Computed values

We ran r2SCAN on a substitutional Pt impurity at the Ti site (Pt(Ti)) in rutile titanium(IV) oxide [P4_2/mnm, #136] (charge 0, atom: O with 2 Ti at 1.95 to 1.96 Å and 1 Pt at 1.98 Å, 2.0 Å from the defect) and found that its ground-state q_Bader(O) is -1.05 e and its shift in the QTAIM atomic charge of O from its value in the defect-free crystal is 0.12 e.

We ran r2SCAN on a defect pair of a substitutional C impurity at the O site and a substitutional Zn impurity at the Al site (C(O)–Zn(Al)) in sapphire (aluminum(III) oxide) (charge +1, atom: O with 1 C at 1.57 Å, 2 Al at 1.84 to 1.94 Å and 1 Zn at 2.23 Å, 1.6 Å from the defect) and found that its ground-state q_Bader(O) is -1.37 e and its shift in the QTAIM atomic charge of O from its value in the defect-free crystal is 0.31 e.

When C on O's site next to Ta on Hf's site in HfZrO4 [Pc] (polar orthorhombic phase, Hf and Zr in alternate (001) planes, charge -3, on the O site with 2 Hf at 2.13 to 2.25 Å and 2 Zr at 2.13 to 2.26 Å, atom: O with 1 Hf at 2.05 Å, 1 Ta at 2.13 Å, 2 Zr at 2.18 to 2.44 Å and 3 O at 2.46 to 2.56 Å, 2.1 Å from the defect) is calculated with r2SCAN, the ground-state q_Bader(O) is -1.33 e and the shift in the QTAIM atomic charge of O from its value in the defect-free crystal is -0.01 e.

We ran r2SCAN on r2SCAN+rVV10 geometries on an O atom (bonded to C, and to Zr of the surface) of intact adsorbed MeCHO on hydroxylated monoclinic ZrO2(-111), with 4.5 bridging OH per nm² (coverage 0.75 per nm²) (remark: a bond of the surface opens) and found that its Bader atomic charge q(O) in the electronic ground state is -1.27 e, its QTAIM charge of O in the presence of the core hole, including the hole's charge is -0.74 e and its change in adsorbate Bader electron population from the ground state to the core-hole state (overestimates electron transfer) is 0.31.